Task: estimate the rev-vdW-DF2//r2SCAN+rVV10 result for CH2/fluorinated m-HfO2(-111) (18.3 F nm⁻²) (associative (non-dissociative) adsorption at 0.76 nm⁻²) (remark: not checked against measurements; the surface is metastable, as it has a lower form; a bond of the surface opens).
Answer: adsorption energy E_ads (negative = exothermic) -2.17 eV

Task: estimate the CCSD(T)//ωB97X-D3(BJ) result for the gas-phase dissociative ionization e⁻ + SbMe2(iPr) → SbMe(iPr)⁺ + CH3 + 2 e⁻ (remark: not checked against measurements).
Answer: thermochemical threshold E_th(0 K) 9.79 eV